[r2SCAN+rVV10] TeI4 (C2/c): ΔE_f = -0.13 eV per atom [expt.: TeI4 (phase not stated): formation enthalpy = -42 kJ/mol (298 K, e.m.f. of galvanic cells)]
[r2SCAN+U] SrY2NiO5 (C2/c): ΔE_f = -3.12 eV per atom
[r2SCAN] PrZn3MnN4 (P2_1/m): ΔE_f = -0.46 eV per atom
[r2SCAN+rVV10] Ti3Te2 (I4/mmm): ΔE_f = -0.64 eV per atom
[r2SCAN] Fe2Rh3Al5 (P4/mmm): ΔE_f = -0.77 eV per atom
[HSE06] V2W2O9 (R-3c): ΔE_f = -2.32 eV per atom
[r2SCAN] CrRu4Ga3 (I4/mmm): ΔE_f = -0.28 eV per atom
[r2SCAN+rVV10] In2Se3 (indium(III) selenide) (Imm2), spin-unpolarized: ΔE_f = -0.66 eV per atom [expt.: In2Se3 (α): formation enthalpy = -344 kJ/mol (298.15 K, combustion calorimetry)]
[r2SCAN+rVV10] Co2Sc2Se5 (C2/m): ΔE_f = -1.16 eV per atom
[r2SCAN+rVV10] ZnTi2GeS6 (P-1): ΔE_f = -1.06 eV per atom
[r2SCAN] NiCoSe4 (P2_1/c): ΔE_f = -0.32 eV per atom
[r2SCAN] Sc2CrMoN5 (P2_1/m): ΔE_f = -1.24 eV per atom
[r2SCAN] Sr4O3 (P4/nmm): ΔE_f = -2.50 eV per atom
[r2SCAN+rVV10] LiGdHfO4 (Pnnm): ΔE_f = -3.49 eV per atom
[r2SCAN] BaMnNi2AlAs2 (I4/mmm): ΔE_f = -0.79 eV per atom
[r2SCAN] Mn4Zn5Ga (P4/m): ΔE_f = -0.09 eV per atom
[r2SCAN+U+rVV10] CoSnF4 (P21/c): ΔE_f = -2.34 eV per atom
[r2SCAN] NiB3 (P2_1): ΔE_f = -0.04 eV per atom
[r2SCAN+U] InGaV2O6 (Pna2_1): ΔE_f = -2.27 eV per atom
[r2SCAN] Fe7Co3Al10 (P2/m): ΔE_f = -0.29 eV per atom
[r2SCAN] Fe5Al6Si2 (I-43m): ΔE_f = -0.17 eV per atom
[r2SCAN] Nb3Pd4C3 (P4/nmm): ΔE_f = -0.36 eV per atom
[r2SCAN] Cu5C2S (P1): ΔE_f = -0.02 eV per atom
[r2SCAN+U] Cr2GeO5 (Pmmn): ΔE_f = -2.18 eV per atom